DFT results

Crystal  Space group  Case  Functional  Density of states within about 0.2 eV of the Fermi level [states/eV per atom]
TiMo₄(0001)  R3̄m, No. 166  18.1 Å thin film  DFT-PBEsol  0.652
Sc₄Ga₂O(100)  I4/mmm, No. 139  8.4 Å thin film  DFT (LDA)  0.824